With rev-vdW-DF2, we obtain for the band of the bend of OH bonded to Si (mixed with the bend of OH bonded to Hf and Si; one mode per cell) at the reacting site after the step Hf-O-H* + Ti(OMe)4 → Hf-O-Ti(OMe)3* + MeOH (earlier: HfCl4 binds at O-H and loses Cl as HCl, then H2O replaces the grafted group's Cl with OH, releasing HCl (three times)) on α-cristobalite SiO$_2$(101) with a single-silanol density of 4.9 nm⁻² (in-plane cell area of 1.6 nm²) (remark: not checked against measurements; the product may have lower forms) an IR band intensity per simulation cell (electric field along the surface normal) of 130 km/mol.

Calculations on the band of the rock of SiH3 bonded to Ge (mixed with the rock of SiH3 bonded to Si; 2 modes per cell) at the reacting site after the step Si2H6(g) → SiH3* + SiH3* (at two bonded surface atoms (bare Si and bare Ge)) on (110)-oriented silicon with hydrogen surface termination outside the reaction site (in-plane cell area of 1.3 nm²) with PBEsol (remark: not checked against measurements; the product may have lower forms; rough, from few k-points) yield an IR band intensity per simulation cell (sum over both field directions parallel to the surface) of 0.5 km/mol.